Simulation summary

DFT (PBEsol) predicts that famatinite Cu3SbS4 (space group #121) (under an applied pressure of 4 GPa) (remark: doubtful) has a resistivity from phonons at 300 K (in the basal plane) of 78.28 μΩ cm, a resistivity from phonons at 300 K (along c) of 121.1 μΩ cm, an electron-phonon coupling constant λ of 0.272 and an electrons' mean free path at 300 K of 6.736 nm. DFT (PBEsol) predicts that rutile-type osmium dioxide has a resistivity from phonons at 300 K (in the basal plane) of 29.13 μΩ cm, a resistivity from phonons at 300 K (along c) of 33.76 μΩ cm, an electron-phonon coupling constant λ of 0.525 and an electrons' mean free path at 300 K of 6.648 nm. Experiment gives it a resistivity of 60 μΩ cm (single crystal, 300 K, approximate value) and a resistivity of 60 μΩ cm (single crystal, 300 K, approximate). r2SCAN meta-GGA predicts that CuRu3 (space group #123) has a resistivity from phonons at 300 K (in the basal plane) of 17.37 μΩ cm, a resistivity from phonons at 300 K (along c) of 35.33 μΩ cm, an electron-phonon coupling constant λ of 0.883 and an electrons' mean free path at 300 K of 2.704 nm. DFT (PBEsol) gives palladium(II) selenide (space group #194) a resistivity from phonons at 300 K (in the basal plane) of 46.38 μΩ cm, a resistivity from phonons at 300 K (along c) of 27.11 μΩ cm, an electron-phonon coupling constant λ of 0.848 and an electrons' mean free path at 300 K of 4.208 nm. DFT (PBEsol) gives MgAuSn (space group P63mc) (on the lattice of YAuSn) a resistivity from phonons at 300 K (in the basal plane) of 23.63 μΩ cm, a resistivity from phonons at 300 K (along c) of 20.79 μΩ cm, an electron-phonon coupling constant λ of 0.798 and an electrons' mean free path at 300 K of 5.491 nm. DFT (PBEsol) predicts that ScTiN2 (space group #123) (1:1 superlattice) (remark: doubtful) has a resistivity from phonons at 300 K (in the basal plane) of 18.65 μΩ cm, a resistivity from phonons at 300 K (along c) of 13.29 μΩ cm and an electron-phonon coupling constant λ of 0.494. DFT (PBEsol) predicts that MoCo2Al (space group #123) (using the NbCo2Al cell parameters) has a resistivity from phonons at 300 K (in the basal plane) of 18.95 μΩ cm, a resistivity from phonons at 300 K (along c) of 11.20 μΩ cm and an electrons' mean free path at 300 K of 9.946 nm. DFT (PBEsol) gives HfTaC2 (space group P4/mmm) (1 + 1 superlattice) (remark: doubtful) a resistivity from phonons at 300 K (in the basal plane) of 16.56 μΩ cm.